Computed values

When monoclinic In4Ga2Te3Se3 (Cm) is calculated with LDA (remark: doubtful: it includes the strain energy of another functional's geometry), the formation energy from the elements is -0.4 eV atom⁻¹.
We ran LDA on tetragonal TaWSi4 (P4/mmm) (remark: doubtful: it includes the strain energy of another functional's geometry) and found that its formation energy from the elements is -0.5 eV atom⁻¹.
We ran RPA@r²SCAN on tetragonal CaZnSi2N4 (I-4) (remark: doubtful: it includes the strain energy of another functional's geometry) and found that its formation energy from the elements is -1.0 eV atom⁻¹.
When monoclinic CoIrPt4Al8 (C2/m) is calculated with HSE06, the formation energy from the elements is -1.1 eV atom⁻¹.
When monoclinic La5NO2Se4 (C2/m) is calculated with SevenNet-0 (machine-learned potential), the formation energy from the elements is -2.4 eV atom⁻¹.
When tetragonal Nb2FePtSn2 (I-42d) is calculated with LDA, the formation energy from the elements is -0.4 eV atom⁻¹.
We ran SCAN+rVV10 on Os2AlInO8 (P-1) (remark: doubtful: it includes the strain energy of another functional's geometry) and found that its formation energy from the elements is -1.7 eV atom⁻¹.
When Y5PdIn4 (P4/mmm) is calculated with PET-OMAD-S (machine-learned potential), the formation energy from the elements is -0.6 eV atom⁻¹.
We ran r2SCAN on Au2SnBi (Pmmn) and found that its formation energy from the elements is -0.1 eV atom⁻¹.
We ran MACE-MPA-0 (machine-learned potential) on tetragonal Ti7Cu3Al4 (P4mm) and found that its formation energy from the elements is -0.3 eV atom⁻¹.
When In3AlPSb3 (R3m) is calculated with SCAN+rVV10 (remark: doubtful: it includes the strain energy of another functional's geometry), the formation energy from the elements is -0.2 eV atom⁻¹.
We ran revTPSS on monoclinic Mg6Si2SO (C2/m) (remark: doubtful: it includes the strain energy of another functional's geometry) and found that its formation energy from the elements is -0.7 eV atom⁻¹.
We ran r²SCAN+D3(BJ) on a two-dimensional structure of monoclinic barium diselenite (C2/c) (1L) and found that its formation energy from the elements is -1.5 eV atom⁻¹.
We ran vdW-DF-cx on hexagonal ZrNbW2N4 (P-6m2) (remark: doubtful: it includes the strain energy of another functional's geometry) and found that its formation energy from the elements is -1.1 eV atom⁻¹.
We ran r²SCAN+SOC on tetragonal LaPtPdGa2 (P4/nmm) (remark: doubtful: it includes the strain energy of another functional's geometry) and found that its formation energy from the elements is -1.0 eV atom⁻¹.
We ran r2SCAN on rhombohedral Sr3CaN2H2 (R-3m) and found that its formation energy from the elements is -0.8 eV atom⁻¹.
We ran HSE06 on orthorhombic La6ZnIn5 (Cmmm) (remark: doubtful: it includes the strain energy of another functional's geometry) and found that its formation energy from the elements is -0.6 eV atom⁻¹.
When trigonal barium metatantalate (P-31m) is calculated with GAM (remark: doubtful: it includes the strain energy of another functional's geometry), the formation energy from the elements is -2.6 eV atom⁻¹.
We ran r2SCAN on tetragonal Au3Ag (I4/mmm) and found that its formation energy from the elements is -0.1 eV atom⁻¹.
We ran PET-MAD-S 1.6 (machine-learned potential) on TaV2W2Si10 (I4/mmm) and found that its formation energy from the elements is -0.4 eV atom⁻¹.
We ran PBEsol+D3(BJ) on trigonal CdHgSSe (P3m1) (remark: doubtful: it includes the strain energy of another functional's geometry) and found that its formation energy from the elements is -0.4 eV atom⁻¹.
We ran PBEsol on B11 TiAu and found that its formation energy from the elements is -0.5 eV atom⁻¹.
When trigonal BaIrPtS6 (P312) is calculated with SCAN (remark: doubtful: it includes the strain energy of another functional's geometry), the formation energy from the elements is -0.6 eV atom⁻¹.
When tetragonal Sr2Si2S5O (I4/mmm) is calculated with WC (remark: doubtful: it includes the strain energy of another functional's geometry), the formation energy from the elements is -1.3 eV atom⁻¹.
When tetragonal VMo2B2 (P4/mbm) is calculated with MS-B86bl (remark: doubtful: it includes the strain energy of another functional's geometry), the formation energy from the elements is -0.6 eV atom⁻¹.
We ran PBEsol on hexagonal ZrCo6Si6 (P6/mmm) and found that its formation energy from the elements is -0.7 eV atom⁻¹.
When MgYAuAg (F-43m) is calculated with PBEsol, the formation energy from the elements is -0.6 eV atom⁻¹.
When rhombohedral IrPt3Ni3 (R-3) is calculated with PET-OMat-S (machine-learned potential), the formation energy from the elements is 0.0 eV atom⁻¹.
We ran r2SCAN on monoclinic HfNb2MoC4 (C2/m) and found that its formation energy from the elements is -0.6 eV atom⁻¹.
When trigonal Zn3Se2Te (P31m) is calculated with r2SCAN, the formation energy from the elements is -0.7 eV atom⁻¹.
When In3Al3GaP2As5 (Cm) is calculated with r2SCAN, the formation energy from the elements is -0.5 eV atom⁻¹.
When hexagonal NbPdSi (P-62m) is calculated with PET-OMat-S (machine-learned potential), the formation energy from the elements is -0.6 eV atom⁻¹.